Calculated properties

- YZr4O9 (#1): DFT-HSE06 density of electronic states g(E) within roughly 0.4 eV on either side of the Fermi level 0.183 states/eV per atom
- TiNb5Al2C4 (#156): optB88-vdW density of electronic states g(E) within roughly 0.4 eV on either side of the Fermi level 0.328 states/eV per atom
- SnGeSi4 (#156), +1.6% uniaxial strain along [0001]: DFT-PBEsol density of electronic states g(E) within roughly 0.4 eV on either side of the Fermi level 0.121 states/eV per atom, strain energy 2.622 meV per atom, applied uniaxial stress (σ > 0 for tension) 2.269 GPa
- Ag2Au2Sn (#8): DFT-PBEsol density of electronic states g(E) within roughly 0.4 eV on either side of the Fermi level 0.288 states/eV per atom, shear modulus (VRH average) 24.47 GPa, Hill Young's modulus E_H 68.73 GPa, Γ-point frequency of the computational cell's topmost phonon branch 139.0 1/cm, excess enthalpy over a mechanical mixture of I4/m Ag4Sn and I4/m Au4Sn -35.12 meV per atom, VRH Poisson's ratio 0.405
- B2 PdCu (#221): SCAN+rVV10 density of electronic states g(E) within roughly 0.4 eV on either side of the Fermi level 1.054 states/eV per atom
- Mo2ZrCN2 (#139): DFT (LDA) density of electronic states g(E) within roughly 0.4 eV on either side of the Fermi level 0.527 states/eV per atom
- SnCd2ZnO4 (Imma): DFT-PBEsol density of electronic states g(E) within roughly 0.4 eV on either side of the Fermi level 0.063 states/eV per atom
- Ca3Pd6Sn2Pb (#12): DFT-r2SCAN density of electronic states g(E) within roughly 0.4 eV on either side of the Fermi level 0.460 states/eV per atom, shear modulus (VRH average) 28.27 GPa, Hill Young's modulus E_H 71.20 GPa, Γ-point frequency of the computational cell's topmost phonon branch 221.2 1/cm, excess enthalpy over a mechanical mixture of R-3m CaPd2Sn and R-3m CaPd2Pb 5.086 meV per atom, VRH Poisson's ratio 0.259
- Hf3ScCo2 (#42): DFT-PBEsol density of electronic states g(E) within roughly 0.4 eV on either side of the Fermi level 1.062 states/eV per atom, Γ-point frequency of the computational cell's topmost phonon branch 241.1 1/cm, excess enthalpy over a mechanical mixture of I4/mcm Sc2Co and I4/mcm Hf2Co 17.07 meV per atom
- CoAlSi (P4/nmm): DFT-HSE06 density of electronic states g(E) within roughly 0.4 eV on either side of the Fermi level 0.319 states/eV per atom, Γ-point frequency of the computational cell's topmost phonon branch 488.4 1/cm
- Cu3Ni3Sn2 (#69): MS2 density of electronic states g(E) within roughly 0.4 eV on either side of the Fermi level 0.500 states/eV per atom
- ZrMo4VN6 (R3): HISS density of electronic states g(E) within roughly 0.4 eV on either side of the Fermi level 0.470 states/eV per atom
- TiSn3Se8 (#10), +1.2% uniaxial strain along [100]: HSE06+D3(BJ) density of electronic states g(E) within roughly 0.4 eV on either side of the Fermi level 0.120 states/eV per atom, strain energy 1.104 meV per atom, applied uniaxial stress (σ > 0 for tension) 1.195 GPa
- Fe2Al3 (P-3m1): DFT-r2SCAN density of electronic states g(E) within roughly 0.4 eV on either side of the Fermi level 0.455 states/eV per atom, largest on-site spin moment 2.324 Bohr magnetons
- Ta5Co (#123): r²SCAN+rVV10 density of electronic states g(E) within roughly 0.4 eV on either side of the Fermi level 0.955 states/eV per atom
- ordered Ta0.8Nb0.2 (#2): LAK density of electronic states g(E) within roughly 0.4 eV on either side of the Fermi level 1.235 states/eV per atom
- TiCoNi (#74): vdW-DF-cx density of electronic states g(E) within roughly 0.4 eV on either side of the Fermi level 1.420 states/eV per atom, spin polarisation near the Fermi level -11.87 %, largest on-site spin moment 0.482 Bohr magnetons
- Co2NiAl (#123): DFT-HSE06 density of electronic states g(E) within roughly 0.4 eV on either side of the Fermi level 0.294 states/eV per atom, spin polarisation near the Fermi level -4.92 %, Γ-point frequency of the computational cell's topmost phonon branch 339.4 1/cm, largest on-site spin moment 2.012 Bohr magnetons
- BaCuSn2Ge (#107): DFT-PBEsol density of electronic states g(E) within roughly 0.4 eV on either side of the Fermi level 0.278 states/eV per atom, shear modulus (VRH average) 33.60 GPa, Hill Young's modulus E_H 85.13 GPa, elastic constant C11 97.22 GPa, elastic constant C12 45.59 GPa, elastic constant C13 40.91 GPa
- TaWMo2Si8 (#47): optPBE-vdW density of electronic states g(E) within roughly 0.4 eV on either side of the Fermi level 0.228 states/eV per atom
- ordered Ti2Mg0.25Cd0.75 (#12): DFT-HSE06 (remark: doubtful: the average over energy may be far from the value at the Fermi level itself, and can even change the other way) density of electronic states g(E) within roughly 0.4 eV on either side of the Fermi level 0.409 states/eV per atom
- Hf4Sn2Bi3Sb3 (#42): DFT-r2SCAN density of electronic states g(E) within roughly 0.4 eV on either side of the Fermi level 0.359 states/eV per atom, Γ-point frequency of the computational cell's topmost phonon branch 189.0 1/cm, excess enthalpy over a mechanical mixture of P-4m2 Hf2SnSb3 and P-4m2 Hf2SnBi3 28.59 meV per atom
- In4Al2N5As (#156): r²SCAN+SOC density of electronic states g(E) within roughly 0.4 eV on either side of the Fermi level 0.049 states/eV per atom
- Hf2ZnGa5 (Cmmm): DFT-PBEsol density of electronic states g(E) within roughly 0.4 eV on either side of the Fermi level 0.428 states/eV per atom, shear modulus (VRH average) 74.43 GPa, Hill Young's modulus E_H 183.1 GPa, Γ-point frequency of the computational cell's topmost phonon branch 227.4 1/cm, VRH Poisson's ratio 0.230, isotropic aggregate V_P 4.679 km/s
- La4Pt2CuAg5 (#42): BEEF-vdW density of electronic states g(E) within roughly 0.4 eV on either side of the Fermi level 0.737 states/eV per atom
- Ti2WAl (#123): SCAN density of electronic states g(E) within roughly 0.4 eV on either side of the Fermi level 0.628 states/eV per atom
- TiZn5 (#10): DFT-HSE06 density of electronic states g(E) within roughly 0.4 eV on either side of the Fermi level 0.381 states/eV per atom
- PtGeSe2Te2 (#2): DFT (LDA) density of electronic states g(E) within roughly 0.4 eV on either side of the Fermi level 0.428 states/eV per atom
- Y3SnAs4 (Pm-3m): DFT-PBEsol density of electronic states g(E) within roughly 0.4 eV on either side of the Fermi level 0.271 states/eV per atom, shear modulus (VRH average) 42.42 GPa, Hill Young's modulus E_H 107.8 GPa, Γ-point frequency of the computational cell's topmost phonon branch 201.4 1/cm, excess enthalpy over a mechanical mixture of Fm-3m SnAs and Fm-3m YAs 81.99 meV per atom, VRH Poisson's ratio 0.271
- SnPb5SiC (#82): AM05 density of electronic states g(E) within roughly 0.4 eV on either side of the Fermi level 0.282 states/eV per atom
- TaNi2Ge3 (#123): DFT (LDA) density of electronic states g(E) within roughly 0.4 eV on either side of the Fermi level 0.549 states/eV per atom
- Cu5Ge (#10): r²SCAN+SOC density of electronic states g(E) within roughly 0.4 eV on either side of the Fermi level 0.298 states/eV per atom